DFT results

zinc blende AlN with Zn on 25% of the cation sites and W on 8.33% of the cation sites, stress-free, one quasi-random Al32Zn12W4N48 cell / r²SCAN+rVV10 (remark: not checked against measurements) / energy relative to the wurtzite phase: -33.4 meV per formula unit
sphalerite-structure GaN:(Ca,Hf) with 16.7 at.% Ca and 16.7 at.% Hf relative to all cations, stress-free, one quasi-random Ga32Ca8Hf8N48 cell / HSE06 on r²SCAN+rVV10 geometries (remark: not checked against measurements) / energy relative to the wurtzite phase: 51.6 meV per formula unit
cubic (zinc blende) Al₀.₇₅Sc₀.₂₅N with 18.8 cation% substitutional Mg and compensating N vacancies (6.25% of N sites), stress-free, one quasi-random Al27Sc12Mg9N45 cell / HSE06 on r²SCAN+rVV10 geometries (remark: not checked against measurements) / energy relative to the wurtzite phase: 130.7 meV per formula unit
La-doped layered hexagonal Al₀.₈₃Sc₀.₁₇N (4.17% of cation sites, layers held flat), stress-free, one quasi-random Al38Sc8La2N48 cell / r2SCAN (remark: not checked against measurements) / energy relative to the wurtzite phase: 214.8 meV per formula unit
AlN in the flat-layer P6_3/mmc-type hexagonal structure (planarity imposed), with Mg on 4.17% and Sn on 4.17% of cation sites, stress-free, one quasi-random Al44Mg2Sn2N48 cell / PBEsol (remark: not checked against measurements) / energy relative to the wurtzite phase: 192.1 meV per formula unit
Mg-doped layered hexagonal ZnO (50% of cation sites, layers held flat), stress-free, one quasi-random Zn24Mg24O48 cell / LDA (remark: not checked against measurements) / energy relative to the wurtzite phase: 9.2 meV per formula unit
layered hexagonal phase of Al₀.₆₇Sc₀.₃₃N with silicon on 12.5% of the cation sites and a compensating cation-vacancy concentration of 4.17% of those sites, constrained to stay flat, stress-free, one quasi-random Al24Sc16Si6N48 cell / HSE06 on r²SCAN+rVV10 geometries (remark: not checked against measurements) / energy relative to the wurtzite phase: 123.7 meV per formula unit
layered hexagonal (held flat) AlN with Cr on 33.3% of the cation sites, stress-free, one quasi-random Al32Cr16N48 cell / PBEsol (remark: not checked against measurements; a structure has almost no gap, so the k-mesh may be too coarse; an electronic state is unsure; sensitive to the k-mesh or electronic state) / energy relative to the wurtzite phase: 20.7 meV per formula unit
zinc blende Zn0.67Mg0.33O with Ga on 12.5% of the cation sites and compensating vacancies on 6.25% of the cation sites, stress-free, one quasi-random Zn23Mg16Ga6O48 cell / r2SCAN (remark: not checked against measurements) / energy relative to the wurtzite phase: 43.1 meV per formula unit
cubic (zinc blende) Al₀.₆₇Sc₀.₃₃N with compensating V_cation and V_N at 4.17% and 4.17% of their respective sublattices, stress-free, one quasi-random Al30Sc16N46 cell / HSE06 on r²SCAN+rVV10 geometries (remark: not checked against measurements) / energy relative to the wurtzite phase: 135.4 meV per formula unit
Gd-doped layered hexagonal Ga₀.₇₅Sc₀.₂₅N (16.7% of cation sites, layers held flat), stress-free, one quasi-random Ga28Sc12Gd8N48 cell / r2SCAN (remark: not checked against measurements) / energy relative to the wurtzite phase: 189.9 meV per formula unit
rs-Al₀.₇₅Sc₀.₂₅N doped with 8.33 cation% Hf and 8.33 anion% C, stress-free, one quasi-random Al32Sc12Hf4C4N44 cell / r²SCAN+rVV10 (remark: this method missed its lab check) / energy relative to the wurtzite phase: 138.2 meV per formula unit
Nd-doped layered hexagonal AlN (33.3% of cation sites, layers held flat), stress-free, one quasi-random Al32Nd16N48 cell / PBEsol (remark: not checked against measurements) / energy relative to the wurtzite phase: 250.0 meV per formula unit
rs-GaN with 16.7 cation% Zn and 16.7 cation% Ti, stress-free, one quasi-random Ga32Zn8Ti8N48 cell / LDA (remark: the same calculation in r2SCAN+rVV10 missed its lab check) / energy relative to the wurtzite phase: 555.9 meV per formula unit
zb-Zn₀.₆₇Mg₀.₃₃O:Y with Y on 4.17% of cation sites and compensating cation vacancies on 2.08%, stress-free, one quasi-random Zn29Mg16Y2O48 cell / PBEsol (remark: not checked against measurements) / energy relative to the wurtzite phase: 40.1 meV per formula unit
GaN in the flat-layer P6_3/mmc-type hexagonal structure (planarity imposed), with Zn on 8.33% and Ta on 4.17% of cation sites, stress-free, one quasi-random Ga42Zn4Ta2N48 cell / r2SCAN (remark: not checked against measurements) / energy relative to the wurtzite phase: 420.9 meV per formula unit